| Crystal | Case | Functional | Remark | Initial-state O 1s binding-energy shift (relative to its element's mean in the defect-free film) [eV] | Initial-state O 1s binding-energy shift (relative to the same atom without the defect) [eV] |
|---|---|---|---|---|---|
| amorphous InGaZnO4 | O atom (bonded to 1 In, 1 Ga and 1 Zn; to 1 In, 1 Ga and 2 Zn without the defect; 3.28 Å from the defect) at an O vacancy (charge +2; the missing O was bonded to 1 In, 1 Ga and 2 Zn; nearest metals Ga at 2.0 Å, Zn at 2.1 Å, Zn at 2.2 Å, In at 2.4 Å and Ga at 3.5 Å) | DFT-r2SCAN | not checked against measurements; a learned potential made the glass; without the cell's charged background, about 0.2 eV higher per unit of positive charge; with the core hole its sign may differ | -0.04 | 0.04 |